DFT (r2SCAN) gives MgNi5 in Cmmm an elastic stiffness constant C44 of 119 GPa, an elastic stiffness constant C55 of 125 GPa and an elastic stiffness constant C66 of 114 GPa. DFT (r2SCAN) gives monoclinic ScTi5 in C2/c a density of states at the Fermi level of 0.78 per eV per atom. DFT (r2SCAN) predicts that orthorhombic BNi2 in Fddd has a width of the energy range where the principal components of Re ε differ in sign of 0.00 eV and an average interband ε₂ between 800 and 2500 nm of 41. DFT (r2SCAN) gives orthorhombic FeKNp2S4 in Cmcm an abs(m_spin) on Fe (SOC) of 2.89 Bohr magnetons and an abs(m_spin) on Np (SOC) of 3.45 Bohr magnetons. hybrid DFT (HSE06) predicts that Ca3Ag2F8 in P2/m has a theoretical E_g (direct) of 4.20 eV and a bandgap calculated with spin–orbit coupling (SOC) of 4.00 eV. DFT (r2SCAN) predicts that tetragonal AlB2Fe5Ta2 in P4/mbm has a magnitude of C_Q(Al) of 1.49 MHz, a highest ν_NQR(Al) of 0.446 MHz, an EFG V_zz (B) of -0.14 ×10²¹ V/m², a η_Q(B) of 0.98, a magnitude of C_Q(B) of 0.136 MHz and a highest ν_NQR(B) of 0.078 MHz. r²SCAN+U gives rhombohedral F6MnSr in R-3 a band-gap shift per unit pressure of -29.5 meV/GPa, a theoretical dE_g/d ln V of 0.48 eV, a theoretical derivative of the smallest direct gap with respect to ln V of 0.13 eV, a slope of ln(magnetic moment) vs. ln(volume) of 0.01 and an inverse volume compressibility of 16.1 GPa. r²SCAN+rVV10 predicts that triclinic Ag2SbTe2 in P-1 has a total DOS at the Fermi energy calculated with SOC of 0.011 per eV per atom.